At the PBEsol (partly with r2SCAN force constants) + T-matrix and Boltzmann transport level, a H interstitial defect in 4H-silicon carbide (4H polytype, charge +1, no free-carrier scattering, 1e20 defects/cm³, averaged over directions) (remark: the same calculation in r2SCAN missed its lab check on dopants that give free carriers; the defect's scattering is probably a little low; rough, as an atom is too loosely held to be harmonic; rough, as it relaxed to another structure than r2SCAN's; that move may be an artifact of one k-point; rough, as its distortion may be an artifact of one k-point) shows a thermal conductivity (lattice part, 200 K) of 559 W/(m K), a thermal conductivity (lattice part, 400 K) of 199 W/(m K) and a thermal conductivity (lattice part, 600 K) of 125 W/(m K).